First-principles data

According to hybrid DFT (HSE06), the (H_i + V_Al) complex in α-Al2O3 (charge -1, spin 1/2, about C1 symmetry, nucleus: Al with 6 O at 1.75 to 2.08 Å, 1.94 Å from the atom with the most spin) has a quadrupole coupling eQVzz/h of ²⁷Al of -5.72 MHz, a field-gradient asymmetry η of 0.40, a net spin on the atom (in its Voronoi cell) of -0.006 electrons, a net s spin on the atom (in its PAW sphere) of -0.002 electrons, a net p spin on the atom (in its PAW sphere) of -0.003 electrons and a net d spin on the atom (in its PAW sphere) of -0.001 electrons.